PBEsol gives Se substituting for Sb (site 2 of 8) in Ga5Al3Sb8 [Cm] (1 in 24) (remark: doubtful) a substitution energy of -0.14 eV.
PET-OMat-S (machine-learned potential) gives Ni substituting for Pd in CuAuPdSc [I-4m2] (1 in every 8 substituted) a substitution energy of 0.77 eV.
HSE06 predicts that Cl substituting for C in Zn₂Ru₂YC [P4/mmm] (1 in every 4 substituted) has a substitution energy of 0.65 eV.
r²SCAN+D3(BJ)-ATM gives Ga substituting for Al in delafossite copper aluminum dioxide [R-3m] (1 in every 7 substituted) (remark: doubtful: it includes the strain energy of another functional's geometry) a substitution energy of 3.22 eV.
LDA gives Te substituting for Se (site 5 of 5) in Pt₂HfSSe₅ [P3m1] (1 in every 20 substituted) (remark: doubtful: it includes the strain energy of another functional's geometry) a substitution energy of 0.88 eV.
MACE-MPA-0 (machine-learned potential) gives Pt substituting for Ir (site 1 of 3) in Ir₅Sc₆Mg [C2/m] (1 in every 10 substituted) a substitution energy of -0.42 eV.
BEEF-vdW gives Ge substituting for In in indium monoantimonide (1 in every 16 substituted) (remark: doubtful) a substitution energy of 0.65 eV.
HSE06 gives Sn substituting for Mg in BaMg2Ge2 [I4/mmm] (1 in 10) a substitution energy of 0.91 eV.
mBEEF predicts that C substituting for B (6-fold site) in IrB₃ [P6₃/mmc] (1 in every 54 substituted) (remark: doubtful: it includes the strain energy of another functional's geometry) has a substitution energy of 2.37 eV.
HSE06 predicts that B substituting for N (site 6 of 7) in HfZr5TiN7 [Cm] (1 in 21) has a substitution energy of 2.03 eV.
PBEsol gives P substituting for Ge (site 8 of 11) in ordered Ge₀.₆₈₇₅Si₀.₃₁₂₅ [Cm] (1 in every 33 substituted) (remark: doubtful) a substitution energy of 0.40 eV.
PBEsol gives N substituting for As in NiAs-type aluminium arsenide (1 in every 24 substituted) a substitution energy of 0.02 eV.
rev-vdW-DF2 predicts that Ca substituting for Sc in ordered Rb₀.₅K₀.₅ScS₂ [P-6m2] (1 in every 8 substituted) (remark: doubtful: it includes the strain energy of another functional's geometry) has a substitution energy of 1.83 eV.
PBEsol predicts that S substituting for Se (6-fold site) in AgScSe₂ [R3m] (1 in every 14 substituted) has a substitution energy of -0.34 eV.
LDA gives Zn substituting for Cu in Cu₄SrAs₂ [P4₂/mnm] (1 in every 16 substituted) (remark: doubtful: it includes the strain energy of another functional's geometry) a substitution energy of 0.01 eV.
PET-OMAD-S (machine-learned potential) gives Si substituting for C in TiNb3CN3 [Pm-3m] (1 in 4) a substitution energy of 3.33 eV.
PBEsol predicts that Sn substituting for Al (site 1 of 2) in ordered Sc₀.₅Al₀.₅N [P3m1] (1 in every 8 substituted) has a substitution energy of 4.17 eV.
rVV10 gives I substituting for Te in kawazulite (Bi₂Te₂Se) (1 in every 14 substituted) a substitution energy of -0.28 eV.
HSE06 predicts that Sn substituting for Nb in TiNbCo6 [P-6m2] (1 in 6) has a substitution energy of 1.77 eV.
HSE06 predicts that Fe substituting for Ni in Ni2Mn3O8 [C2/m] (1 in 8) has a substitution energy of -0.38 eV.
PBEsol predicts that Co substituting for Ni in Zn₃Ni₂IrZr₃ [P-62m] (1 in every 6 substituted) has a substitution energy of 0.22 eV.
r²SCAN+SOC predicts that Ag substituting for Zn (5-fold site) in Zn₃PtBa [I4mm] (1 in every 15 substituted) has a substitution energy of 0.06 eV.
PET-OMat-S (machine-learned potential) gives Ge substituting for Si (site 1 of 2) in TaSiC₂ [Cm] (1 in every 12 substituted) a substitution energy of 1.42 eV.
r²SCAN predicts that As substituting for Si (4-fold site) in La2TiRh4Si3 [C222] (1 in 9) has a substitution energy of -0.24 eV.